r2SCAN+rVV10 on rescaled r2SCAN geometries gives H trapped at a vacancy of N in TaN (P-6m2) (H next to 6 Ta and 2 N) (remark: not checked against measurements) a vacancy trapping energy of interstitial hydrogen neglecting zero-point energy (positive when trapping is favorable) of 0.48 eV and a vacancy trap binding energy for the hydrogen interstitial (attraction positive, r2SCAN ZPVE included) of 0.68 eV.
RPBE on rescaled r2SCAN geometries gives H trapped at a vacancy of Mo in MoN (Pnma) (H next to 1 N) (remark: not checked against measurements) a vacancy trapping energy of interstitial hydrogen neglecting zero-point energy (positive when trapping is favorable) of 1.46 eV and a vacancy trap binding energy for the hydrogen interstitial (attraction positive, r2SCAN ZPVE included) of 1.41 eV.
r2SCAN gives H trapped at a vacancy of Ti in Ti2AlC (P63/mmc) (H next to 3 Ti, one Al atom moved from its own site to a site of Ti) (remark: not checked against measurements; the lone vacancy reconstructs, with one Al atom moved from its own site to a site of Ti) a vacancy trapping energy of interstitial hydrogen neglecting zero-point energy (positive when trapping is favorable) of 0.81 eV and an interstitial H–vacancy binding energy including zero-point energy (positive = attractive) of 0.85 eV.
r2SCAN+rVV10 on rescaled r2SCAN geometries gives H trapped at a vacancy of Ti in TiSi2 (Cmcm) (H next to 2 Si and 2 Ti) (remark: not checked against measurements) a vacancy trapping energy of interstitial hydrogen neglecting zero-point energy (positive when trapping is favorable) of 0.34 eV and a vacancy trap binding energy for the hydrogen interstitial (attraction positive, r2SCAN ZPVE included) of 0.38 eV.
r2SCAN predicts that H trapped at a vacancy of Ta in Ta2C (P-3m1) (H coordinated by 3 Ta) (remark: not checked against measurements) has a vacancy trapping energy of interstitial hydrogen neglecting zero-point energy (positive when trapping is favorable) of 0.88 eV and an interstitial H–vacancy binding energy including zero-point energy (positive = attractive) of 0.93 eV.
PBEsol on rescaled r2SCAN geometries predicts that H trapped at a vacancy of C in Ti2CN (I41/amd) (H coordinated to 6 Ti, one N atom shifted from its own site onto the C sublattice) (remark: not checked against measurements; the lone vacancy reconstructs, with one N atom moved from its own site to a site of C) has a vacancy trapping energy of interstitial hydrogen neglecting zero-point energy (positive when trapping is favorable) of 2.09 eV and a vacancy trap binding energy for the hydrogen interstitial (attraction positive, r2SCAN ZPVE included) of 2.25 eV.
PBEsol on rescaled RPBE geometries gives H trapped at a vacancy in Co (P63/mmc) (ferromagnetic state, H–Co coordination number 5) a vacancy trapping energy of interstitial hydrogen neglecting zero-point energy (positive when trapping is favorable) of 0.25 eV and an energy released on trapping interstitial hydrogen at the vacancy (positive if exothermic, with RPBE zero-point correction) of 0.27 eV.
RPBE on rescaled r2SCAN geometries gives H trapped at a vacancy of Nb in NbAl3 (I4/mmm) (H coordinated by 4 Al) (remark: not checked against measurements) a vacancy trapping energy of interstitial hydrogen neglecting zero-point energy (positive when trapping is favorable) of 0.22 eV and a vacancy trap binding energy for the hydrogen interstitial (attraction positive, r2SCAN ZPVE included) of 0.27 eV.